Calculated properties

* amorphous InGaZnO₄ with a surface OH concentration of 6.9 per nm², reaction O-TaCl4* + H2O → O-TaCl3(OH)* + HCl (co-reactant's ligand exchange; following O-H* + TaCl5 → O-TaCl4* + HCl; the grafted Ta is bonded to one O and one OH of the surface), 1.16 nm² supercell: RPBE//r2SCAN+rVV10 (remark: not checked against measurements; one patch of a glass that a learned potential made; other bonds change too) E_ads before reaction (negative = bound) 0.02 eV
* Cl-passivated Ge(111), reaction SiH2Cl2(g) + Cl* → H* + SiHCl3(g) (exchange with a surface group; the two bonds swap partners) at a surface Ge atom, 1.25 nm² supercell: RPBE//r2SCAN+rVV10 (remark: not checked against measurements) E_ads before reaction (negative = bound) 0.14 eV, overall reaction energy, from separated reactants to separated products -0.45 eV, energy of reaction from isolated reactants to adsorbed products, before any product desorbs -0.28 eV, E_des of the gaseous product -0.17 eV
* α-quartz SiO₂(0001) slab terminated with 9.7 fluorine atoms per nm², etch step (*O)2SiF2 + CH3F(g) → (*O)SiF3 + *OCH3 (CH3F breaking the Si-O back bond), cell area 1.44 nm²: RPBE//r2SCAN+rVV10 (remark: not checked against measurements) adsorption energy E_ads before reaction (negative = exothermic) 0.14 eV, energy of the product state with respect to the non-interacting reactants 1.22 eV, reaction energy ΔE at the best site identified (product minus isolated reactants) 1.08 eV
* bromine-passivated (2×1) reconstruction of the silicon (001) surface, outside the reaction site, reaction SiH3CH3(g) → SiH2CH3* + H* (dissociative adsorption) at the two atoms of one dimer (bare Si and bare Si), 2.36 nm² supercell: HSE06-D3(BJ)//r2SCAN+rVV10 with a CCSD(T) cluster correction (remark: not checked against measurements) E_ads before reaction (negative = bound) -0.75 eV, overall reaction energy, from the separated reactants to the product -2.48 eV
* 4H-SiC(0001̄) with bilayer-height steps and H termination away from the reaction site, reaction PH3(g) → PH2* + H* (dissociative adsorption; PH2 goes to the Si atom and H to the C atom) at an atom of a step's edge and a top atom bonded to it (bare Si and bare C), 2.62 nm² supercell: ωB97M-V//r2SCAN+rVV10 (remark: not checked against measurements) E_ads before reaction (negative = bound) -0.79 eV, overall reaction energy, from the separated reactants to the product -2.98 eV
* clean GaAs(001) beta2(2x4), reaction Zn(CH3)2(g) → ZnCH3* + CH3* (dissociative adsorption) at the two atoms of one dimer (bare As and bare As), outermost-layer dimer, 2.55 nm² slab cell: RPBE//r2SCAN+rVV10 (remark: not checked against measurements) E_ads before reaction (negative = bound) 0.31 eV, overall reaction energy, from the separated reactants to the product 0.26 eV
* fluorinated (0001)-oriented alpha-phase Al₂O₃, fluorine areal density 10.2×10¹⁴ cm⁻², ligand transfer F* + Si(CH3)4 → CH3* + SiF(CH3)3, which hands CH3 to a top Al atom (originally bonded to 2 O and 2 F), 1.37 nm² supercell: r2SCAN+rVV10 (remark: not checked against measurements; the starting site has a lower form) E_ads before reaction (negative = bound) -0.35 eV, net reaction energy including product desorption, relative to the separated reactants 0.04 eV, energy of reaction from the isolated reactants to the adsorbed products, without desorption -0.76 eV, desorption energy (E_des) of the gas-phase product 0.80 eV
* clean Si(001)-2×1 whose outermost atomic layer is Ge, reaction SiH2Cl2(g) → SiHCl2* + H* (dissociative adsorption) at the two atoms of one dimer (bare Ge and bare Ge), 2.36 nm² supercell: rev-vdW-DF2//r2SCAN+rVV10 (remark: not checked against measurements) E_ads before reaction (negative = bound) -0.44 eV, overall reaction energy, from the separated reactants to the product -1.51 eV